First-principles data

crystal; space group; case; method; remark; result
reaction Mo((CH3)3CN)2(N(CH3)2)2* + H* → Mo((CH3)3CN)2(N(CH3)2)* + HN(CH3)2* on Mo(110); -; -; rev-vdW-DF2; "this method missed its lab check; only an estimate, as no saddle converged"; activation energy relative to the separately adsorbed reactants 1.65 eV
surface reaction AlBrI* → AlBr* + I* on the Al-terminated γ-TiAl(110) surface; -; -; rev-vdW-DF2; this method missed its lab check; reaction barrier measured from the adsorbed reactant 0.22 eV
a-InGaZnO4 model prepared by cooling at 3 K/ps; -; "O atom (bonded to 1 In, 2 Ga and 1 Zn; to 1 In, 1 Ga and 1 Zn without the defect; 3.55 Å from the defect) at an O vacancy (charge 0; the missing O was bonded to 1 In, 1 Ga and 2 Zn; nearest metals Zn at 1.4 Å, Zn at 1.7 Å, In at 2.3 Å, Ga at 2.7 Å and Ga at 3.1 Å)"; LAK on r2SCAN geometries; "such values missed their lab check; a learned potential made the glass; includes a lasting rearrangement of the glass"; oxygen-17 quadrupolar coupling C_Q -2.34 MHz
the aqueous cleavage of the Si-H bond of Si(NH2)3-H (a cluster model of hydrogen-rich nitride or polysilazane) by water; -; 3 further explicit waters, in pure water, associative path; DLPNO-CCSD(T)/CBS//B3LYP-D4 plus ωB97M-V/SMD solvation; this method missed its lab check; "Gibbs free energy change ΔG from the free reactants to the 3rd intermediate (bond broken, central atom bearing a new group) at 25 °C 4.8 kJ/mol; ΔG_TS4 relative to the sum of the isolated reactants (H transfer, T = 25 °C) 9.2 kJ/mol; G(product complex) − G(separated reactants) at 25 °C -101.2 kJ/mol"
polar Pca2₁ phase of HfO2 with 6.25 cat.% In and 6.25 cat.% Nb; -; stress-free, one quasi-random Hf28In2Nb2O64 cell; r2SCAN+rVV10; not checked against measurements; average high-frequency dielectric constant ε_∞ 4.84
Si(100)-(2×1):H,NH2 (one of each per dimer, NH2 at the same end of every dimer in a row); -; band of the symmetric C-H stretch of CH3 bonded to Si (3 modes per cell) at the reacting site after the step N-H* + SiMe3(NMe2) → N-SiMe3* + HNMe2, 1.2 nm² cell; r2SCAN+rVV10; the product may have lower forms; "average length of the stretching bonds 1.095 angstrom; Cartesian harmonic force constant k coupling the two atoms along their bond 29.9 eV/Å²"
the reaction MoO2Br2* + SiCl3* → MoO2Br* + SiBrCl3* on Si-terminated tetragonal MoSi2(112); -; -; r2SCAN+rVV10//rev-vdW-DF2; "the same calculation in rev-vdW-DF2 missed its lab check; further bonds break past the saddle"; activation energy relative to the separately adsorbed reactants 0.95 eV
fluorinated bixbyite In2O3(111), with 3.4 bridging F per nm²; -; "surface In atom (bonded to 5 O; 1.5 Å below the surface's top heavy atom; one of 6 alike)"; r2SCAN ΔSCF on r2SCAN+rVV10 geometries; "its lab check passed, but had no case like this; its calibration, in a metal, may not carry over"; vacuum-referenced In 3d5/2 core-level binding energy calibrated against one experimental peak 450.27 eV
hydrolysis of the Ga–O bond in the Ga2O3 cluster model Ga(OH)2(H2O)-OGa(OH)2(H2O) by H2O in aqueous solution; -; 3 further explicit waters, in pure water, hydrolysis; ωB97M-V/SMD//B3LYP-D4; "this method missed its lab check; the metal has fewer neighbors than in many solids, so may react far more easily than its film; the metal may hold too few waters; ωB97M-V's barriers on metals are below measured ones; forms with a further bridge, which can be much lower, were left out"; "gas-phase electronic energy component of the Gibbs free energy of activation at 25 °C 36.8 kJ/mol; implicit solvation contribution to the free energy barrier at 25 °C -10.6 kJ/mol; ΔZPE term of the free-energy barrier ΔG‡ at 25 °C 0.6 kJ/mol; thermal correction to ΔH‡ at 25 °C (ZPE not included) -3.5 kJ/mol; entropic barrier −TΔS‡ at 25 °C 8.0 kJ/mol"
bare α-Al2O3(0001); -; N atom (bonded to 3 C, and to Al of the surface) of intact adsorbed NMe3, coverage 0.73 per nm²; HSE06 ΔSCF on r2SCAN+rVV10 geometries; -; binding energy E_b of the nitrogen 1s level with respect to the vacuum level of the surface without adsorbates (calibrated to one measured line) 406.09 eV
HfZrO4; Pc; W on Hf's site next to interstitial O, an ordered alloy, in its lowest form at each charge; HSE06; not checked against measurements; "relaxation volume in charge state +2 with the Fermi level at the valence band maximum 2.5 Å3; relaxation volume at charge +2, Fermi level at the bottom of the conduction band 6.0 Å3; slope of defect formation energy vs. (001) biaxial tensile strain, charge state +2, Fermi level at VBM 29 meV/%; formation energy change per unit tensile strain under [100] uniaxial stress, q = +2, E_F at the valence band maximum -63 meV/%"
gas-phase ion-pair formation e⁻ + CNMe → NMe⁺ (rearranged) + C⁻ + e⁻; -; parent molecule: methyl isocyanide; r2SCAN-D4//ωB97X-D3(BJ); not checked against measurements; thermochemical threshold E_th(0 K) 14.61 eV
Si adatom on the Hf-terminated (110) surface of CuAl2-type Hf2Si; -; top atoms shifted to the lowest form found in the cut's own cell; PBEsol; "not checked against measurements; this form of the face wouldn't be stable in equilibrium"; E_f,eff (300 °C, stoichiometric bulk reference) 0.29 eV
a-MoO3 with 4.1 OH/nm² (Mo native oxide model); -; reaction H2 → H* + H*, 1.46 nm² cell; ωB97M-V//r2SCAN+rVV10; "not checked against measurements; one patch of a glass that a learned potential made"; reaction energy from the separated reactants to the adsorbed products, with the surface annealed 0.88 eV
cubic diamond (carbon); -; substitutional Ni atom (NiC), with the pure elements as reservoirs; HSE06; "a hybrid suits this metal reservoir poorly; not checked against measurements"; E_form at the VBM (q = -2) 15.12 eV
SiCl2CH2CHCH2(ads) → CH2CHCH2(ads) + SiCl2(ads) on NiSi2(111) with Si termination; -; -; rev-vdW-DF2; this method missed its lab check; reaction barrier measured from the adsorbed reactant 1.18 eV